Computed values

When Al$_{3}$Li (Pm$\bar{3}$m) (Li-rich by 0.2 at.%) is calculated with RPBE + dilute-defect thermodynamics (remark: the same calculation in r2SCAN missed its lab check on diffusion in compounds), the effective activation energy at 300 °C of diffusion by the Al vacancy, formation plus migration is 1.48 eV, the effective activation energy at 300 °C of diffusion by the Al antisite-vacancy pair, formation plus migration is 2.02 eV, the effective activation energy at 300 °C of diffusion by the Li antisite-vacancy pair, formation plus migration is 1.65 eV, the effective activation energy at 300 °C of diffusion by the divacancy, formation plus migration is 1.89 eV, the effective activation energy at 300 °C of diffusion by the Al interstitial, formation plus migration is 2.27 eV and the effective activation energy at 300 °C of diffusion by the Li interstitial, formation plus migration is 2.15 eV.
We ran RPBE + dilute-defect thermodynamics on Os$_{2}$Al$_{3}$ (I4/mmm) (Os-rich by 0.2 at.%) (remark: the same calculation in r2SCAN missed its lab check on diffusion in compounds; uses lower magnetic states in which it wasn't relaxed) and found that its effective activation energy at 300 °C of diffusion by the Al vacancy, formation plus migration (along c) is 3.61 eV.
When Al3Ta (I4/mmm) (0.2 at.% excess Al, D022 structure) is calculated with r2SCAN + dilute-defect thermodynamics (remark: this method missed its lab check on diffusion in compounds), the effective activation energy at 300 °C of diffusion by the Al vacancy, formation plus migration (in the basal plane) is 3.34 eV, the effective activation energy at 300 °C of diffusion by the Al antisite-vacancy pair, formation plus migration (in the basal plane) is 5.34 eV, the effective activation energy at 300 °C of diffusion by the Ta antisite-vacancy pair, formation plus migration (in the basal plane) is 6.68 eV, the effective activation energy at 300 °C of diffusion by the Al interstitial, formation plus migration (in the basal plane) is 4.86 eV and the effective activation energy at 300 °C of diffusion by the Ta interstitial, formation plus migration (in the basal plane) is 9.24 eV.
When HfAl (Cmcm) (Al-rich by 0.2 at.%) is calculated with PBEsol + dilute-defect thermodynamics (remark: the same calculation in r2SCAN missed its lab check on diffusion in compounds), the effective activation energy at 300 °C of diffusion by the Al vacancy, formation plus migration (along c) is 3.69 eV, the effective activation energy at 300 °C of diffusion by the Hf vacancy, formation plus migration (along c) is 4.02 eV, the effective activation energy at 300 °C of diffusion by the Hf antisite-vacancy pair, formation plus migration (along c) is 5.77 eV, the effective activation energy at 300 °C of diffusion by the Al interstitial, formation plus migration (along c) is 3.92 eV and the effective activation energy at 300 °C of diffusion by the Hf interstitial, formation plus migration (along c) is 5.57 eV.
We ran PBEsol + dilute-defect thermodynamics on CuAl2 (I4/mcm) (0.2 at.% excess Cu) (remark: the same calculation in r2SCAN missed its lab check on diffusion in compounds) and found that its effective activation energy at 300 °C of diffusion by the Al vacancy, formation plus migration (along c) is 1.67 eV, its effective activation energy at 300 °C of diffusion by the Cu vacancy, formation plus migration (along c) is 2.11 eV, its effective activation energy at 300 °C of diffusion by the Al antisite-vacancy pair, formation plus migration (along c) is 3.49 eV, its effective activation energy at 300 °C of diffusion by the divacancy, formation plus migration (along c) is 2.86 eV, its effective activation energy at 300 °C of diffusion by the Al interstitial, formation plus migration (along c) is 2.85 eV and its effective activation energy at 300 °C of diffusion by the Cu interstitial, formation plus migration (along c) is 1.40 eV.
We ran PBEsol + dilute-defect thermodynamics on Al3Y (P63/mmc) (0.2 at.% excess Al) (remark: the same calculation in r2SCAN missed its lab check on diffusion in compounds) and found that its effective activation energy at 300 °C of diffusion by the Al vacancy, formation plus migration (along c) is 2.83 eV, its effective activation energy at 300 °C of diffusion by the Al antisite-vacancy pair, formation plus migration (along c) is 3.47 eV, its effective activation energy at 300 °C of diffusion by the Y antisite-vacancy pair, formation plus migration (along c) is 6.54 eV and its effective activation energy at 300 °C of diffusion by the Al interstitial, formation plus migration (along c) is 3.14 eV.
When Al$_{3}$Ni (Pnma) (Al-rich by 0.2 at.%) is calculated with PBEsol + dilute-defect thermodynamics (remark: the same calculation in r2SCAN missed its lab check on diffusion in compounds), the effective activation energy at 300 °C of diffusion by the Al vacancy, formation plus migration (along a) is 2.50 eV, the effective activation energy at 300 °C of diffusion by the Al interstitial, formation plus migration (along a) is 2.38 eV and the effective activation energy at 300 °C of diffusion by the Ni interstitial, formation plus migration (along a) is 3.56 eV.
When Ni5Al3 (Cmmm) (0.2 at.% excess Ni, with the a axis shorter than b) is calculated with PBEsol + dilute-defect thermodynamics (remark: the same calculation in r2SCAN missed its lab check on diffusion in compounds), the effective activation energy at 300 °C of diffusion by the Al vacancy, formation plus migration (along c) is 2.61 eV, the effective activation energy at 300 °C of diffusion by the Ni vacancy, formation plus migration (along c) is 3.09 eV, the effective activation energy at 300 °C of diffusion by the Al antisite-vacancy pair, formation plus migration (along c) is 3.90 eV and the effective activation energy at 300 °C of diffusion by the Ni interstitial, formation plus migration (along c) is 3.98 eV.
We ran RPBE + dilute-defect thermodynamics on Re$_{2}$Al (I4/mmm) (Re-rich by 0.2 at.%) (remark: the same calculation in r2SCAN missed its lab check on diffusion in compounds) and found that its effective activation energy at 300 °C of diffusion by the Al vacancy, formation plus migration (in the basal plane) is 4.70 eV, its effective activation energy at 300 °C of diffusion by the Al antisite-vacancy pair, formation plus migration (in the basal plane) is 6.80 eV and its effective activation energy at 300 °C of diffusion by the Re antisite-vacancy pair, formation plus migration (in the basal plane) is 4.66 eV.
When AuAl (P2$_{1}$/m) (0.2 at.% excess Au, monoclinic angle β = 92°) is calculated with PBEsol + dilute-defect thermodynamics (remark: the same calculation in r2SCAN missed its lab check on diffusion in compounds), the effective activation energy at 300 °C of diffusion by the Al vacancy, formation plus migration (across (100)) is 1.38 eV and the effective activation energy at 300 °C of diffusion by the Au interstitial, formation plus migration (across (100)) is 2.20 eV.
When Cu$_{3}$Al (Pmmn) (Cu content 0.2 at.% above stoichiometry, b axis longer than a) is calculated with RPBE + dilute-defect thermodynamics (remark: the same calculation in r2SCAN missed its lab check on diffusion in compounds), the effective activation energy at 300 °C of diffusion by the Al vacancy, formation plus migration (along c) is 4.72 eV, the effective activation energy at 300 °C of diffusion by the Cu vacancy, formation plus migration (along c) is 1.69 eV and the effective activation energy at 300 °C of diffusion by the Cu interstitial, formation plus migration (along c) is 2.92 eV.
When scandium trialuminide (Al$_{3}$Sc) (Pm$\bar{3}$m) (Sc-rich by 0.2 at.%) is calculated with r2SCAN + dilute-defect thermodynamics (remark: this method missed its lab check on diffusion in compounds), the effective activation energy at 300 °C of diffusion by the Al vacancy, formation plus migration is 1.87 eV, the effective activation energy at 300 °C of diffusion by the Al antisite-vacancy pair, formation plus migration is 9.78 eV, the effective activation energy at 300 °C of diffusion by the Sc antisite-vacancy pair, formation plus migration is 1.93 eV and the effective activation energy at 300 °C of diffusion by the Sc interstitial, formation plus migration is 3.73 eV.